DFT-HSE06 predicts that interstitial Cr in zinc-blende CdS in F-43m has a nearest-neighbour Cr–S distance, charge state +3 of 2.29 Å and a nearest-neighbour Cr–S distance, charge state +1 of 2.53 Å.